DFT results

r²SCAN predicts that H$_{i}$ in polar orthorhombic hafnium(IV) oxide (Pca2$_{1}$, No. 29) (charge +1, C1 symmetry, local vibrational mode: the 2nd highest of 3, a bend or wag of H across its bond to O) has a Δω$_{harm}$ (¹⁶O → ¹⁸O at an O site 0.97 Å from the defect H) of -2.6 cm^-1.

r²SCAN predicts that Fe on Ga's site next to interstitial H in β-Ga2O3 (C2/m) (charge +1, at a 6-fold site of Ga, Cs symmetry, local vibrational mode: the highest of 3, mainly a stretch of O-H) (remark: rough, as the stretch pulls hard on its neighbours) has a H→D isotope shift of the defect's harmonic vibrational frequency of -552.5 cm^-1, a ratio of harmonic wavenumbers before and after replacing the H atom in the defect with deuterium of 1.354 and a Δω$_{harm}$ (¹⁶O → ¹⁸O at an O site 1.06 Å from the defect H) of -9.1 cm^-1.